DFT results

β-MoB was studied in r²SCAN, where its density of electronic states g(E) within roughly 0.2 eV on either side of the Fermi level equals 0.427 states/eV per atom, its mean carrier speed at the Fermi energy equals 5.949 10⁵ m/s, its Drude ħω_p (rms average over x, y and z) equals 6.891 eV and its bulk resistivity × MFP, directional mean equals 7.239 10⁻¹⁶ Ω m².